First-principles data

Formula; Space group; Case; Theory; Result
WSiC2; P63mc; Ga_Si, 1 in every 8 substituted; DFT (r2SCAN); "a-axis length 3.125 angstrom; c-axis lattice parameter 11.18 angstrom; ⟨d_NN⟩ (dopant site, 4-fold coordination) 2.059 angstrom; volume change per atom 1.367 %"
Al4Te2SeS; -; sheet; hybrid DFT (HSE06); "calculated widest gap in the density of states around E_F 1.992 eV; calculated E_LUMO − E_HOMO 1.992 eV"
Ru(111) slab; Fm-3m; film 8.7 angstroms in thickness; DFT (PBE); average DOS within approximately ±0.2 eV of the Fermi level 1.574 states/eV per atom
Zr3GeSi2N8; Pm; -; PET-OMat-S (machine-learned potential); highest Γ-point phonon frequency of the simulation cell 960.2 cm-1
Y2O2Se; P-3m1; neutral V_O, cell size N_atoms = 30; AM05; "calculated widest gap in the density of states around E_F 1.150 eV; calculated E_LUMO − E_HOMO 0.700 eV"
ordered Ge0.2Si0.8C; I-4m2; neutral Si_Ge, 50-atom supercell, referenced to the pure elements; DFT (PBE); formation energy -1.3 eV
Ti2Pd3; Cmcm; -; DFT (r2SCAN); average DOS within approximately ±0.2 eV of the Fermi level 0.682 states/eV per atom
TiVSi4; C2; Zr_Ti, 1 in every 6 substituted; DFT (PBEsol); "a-axis length 3.469 angstrom; b 13.13 angstrom; c-axis lattice parameter 3.562 angstrom; ⟨d_NN⟩ (dopant site, 10-fold coordination) 2.695 angstrom; volume change per atom 1.649 %"